PBEsol run on AgAlCo₂(112̄0) slab (No. 187), d_slab = 4.0 Å finished: surface energy per unit area = 1.81 J m-2
LDA run on Sc6Sn2Si (P-62m), (10-10) surface, 19.9 Å film (remark: doubtful: it includes the strain energy of another functional's geometry) finished: surface energy per unit area = 1.47 J m-2
HSE06 run on Mg3La3PdAu2 (P-62m), (10-10) surface, 6.7 Å film (remark: doubtful: it includes the strain energy of another functional's geometry) finished: surface energy per unit area = 1.01 J m-2
PBEsol run on Ru₃Ta(0001) slab (No. 166), d_slab = 21.9 Å finished: surface energy per unit area = 2.58 J m-2